Computed values

When Zn2Pt19Ag15 (P1) (close pair) is calculated with r2SCAN+SOC (remark: doubtful: it includes the strain energy of another functional's geometry), the pair interaction energy E_int (negative values indicate attraction) is -0.210 eV.
When Ta4ScV7 (Cmm2) (near configuration) is calculated with PET-OMat-S (machine-learned potential), the pair interaction energy E_int (negative values indicate attraction) is -0.297 eV.
We ran hybrid DFT (HSE06) on Ga2Al5GeSb8 (P1) (near configuration) (remark: doubtful: it includes the strain energy of another functional's geometry) and found that its pair interaction energy E_int (negative values indicate attraction) is -0.035 eV.
When Mg5PbGe6O18 (P1) (middle impurity pair) is calculated with DFT (LDA) (remark: doubtful: it includes the strain energy of another functional's geometry), the pair interaction energy E_int (negative values indicate attraction) is -1.036 eV.